Calculated properties

triclinic tin tungsten molybdenum sulfide Sn2WMo2S10 in P1, Bi atom occupying a Sn lattice site, 1 in 4
functional: HSE06
remark: doubtful: it includes the strain energy of another functional's geometry
substitution energy: 0.80 eV

Al5P2As3 in C2
functional: r²SCAN
formation energy: -0.68 eV/atom

Ca2W2N5 in C2/m
functional: PBEsol
volume: 14.3 Å³/atom

tetragonal Fe-Pd-Cu compound FePd2Cu (110) in P4/mmm, 7.7 Å film
functional: EAM (force field)
surface energy: 1.67 J/m2